DFT results

Calculations on AuCu<sub>5</sub>Sn<sub>2</sub> [I4/mmm] (lattice parameters set to AuCu<sub>5</sub>Ga<sub>2</sub> values) with PBEsol yield a resistivity ρ at 300 K of 5 μΩ-cm.

With r2SCAN, we obtain for C15 ZrCo<sub>2</sub> (+1.6% axial strain in the [001] direction) a resistivity ρ at 300 K of 48 μΩ-cm.

Calculations on MgAu<sub>2</sub>Al [Cm] with PBEsol yield a resistivity ρ at 300 K of 10 μΩ-cm.

With r2SCAN, we obtain for ordered W<sub>0.625</sub>Mo<sub>0.375</sub> [P-4m2] a resistivity ρ at 300 K of 15 μΩ-cm.

Calculations on YAgCu [I4mm] with PBEsol yield a resistivity ρ at 300 K of 13 μΩ-cm.

With PBEsol, we obtain for YPd3P [I4mm] a resistivity ρ at 300 K of 31 μΩ-cm.

Calculations on Sc<sub>2</sub>S [P-3m1] with r2SCAN yield a resistivity ρ at 300 K of 51 μΩ-cm.

With r2SCAN, we obtain for TiNbWRu [Pmmm] a resistivity ρ at 300 K of 10 μΩ-cm.